Calculated properties

With HSE06, we obtain for BaDy2NiO5 [Immm, #71] (remark: 4f levels left out) a theoretical bandgap energy of 3.6 eV. With r²SCAN, we obtain for Cs2F6KY [Fm-3m, #225] a heat of formation of -3.6 eV atom⁻¹. With HSE06, we obtain for Se4SnSr3 [Pmm2, #25] a theoretical smallest direct band-gap energy E_g,dir of 2.17 eV. With r2SCAN+rVV10, we obtain for CuI3Pb [P-3m1, #164] an energy above the convex hull of competing phases of 33 meV per atom. With B3LYP-D3(BJ) energies with OrbMol vibrations in transition-state theory, we obtain for Ti(NHMe)4, 150 °C a base-10 logarithm of the selectivity for oxide of 6.19. Calculations on YTeBr [Pmmn] with TASK yield a theoretical energy difference ΔE_g between the smallest direct and fundamental band gaps in TASK of 0.21 eV. Calculations on lithium hydroxide [P4/nmm, #129] with DD-r2SCANH yield an offset of the lowest direct gap above the band gap computed with DD-r²SCANH of 0.00 eV. With PET-MAD, on a structure that it relaxed and DFT didn't, we obtain for the (001) surface of Ni2ZnGe [P21] an adsorption energy of atomic hydrogen with the structure optimized and evaluated by a machine-learning potential of -0.56 eV, an E_ads(CH3) from MLIP relaxation of 0.42 eV and a MLP-predicted E_ad of H minus that of CH3 on the MLP-relaxed structure of -0.99 eV. Calculations on In2O3: In2O3 with 1 Ga, 1 Sn and 1 H added, and 2 In and 1 O removed, in charge state +2, structure c10f62 with our DFT code (PBEsol) yield a relative energy (starting structure = 0) of -1.04 eV. Calculations on HfO2: monoclinic HfO2 with 2 Ti and 2 H added, and 2 Hf removed, structure 3f9179 with our DFT code (PBEsol) yield a relative energy (starting structure = 0) of -0.79 eV. With rev-vdW-DF2, we obtain for Cl6CuInK2 [R3, #146] a theoretical smallest direct band-gap energy E_g,dir of 1.22 eV. Calculations on HfO8Te2Zr [Pnc2, #30] with r2SCAN+D4 yield a magnetic moment of 0.0 μB/atom. With r2SCAN+rVV10, we obtain for O6PbSnTi2(101) [C2/m, #12] a surface energy of 0.5 J m⁻². With r²SCAN, we obtain for CsNaP4Pd4 [P4/mmm, #123] a magnetic moment of 0.0 μB/atom. With VASP (PBEsol), we obtain for GaAs doped to 10^15.4 cm⁻³ with zinc, grown at 600 °C in 10^−1 bar of hydrogen with the anion chemical potential a fraction 0.5 of the way from the anion-poor to the anion-rich limit, and subsequently annealed at 450 °C (remark: an upper limit) a compensating charge density (log10 of the value in cm⁻³) of 12. Calculations on Ba2O6SrTe [C2/m, #12] with HSE06 yield a theoretical smallest direct band-gap energy E_g,dir of 5.35 eV.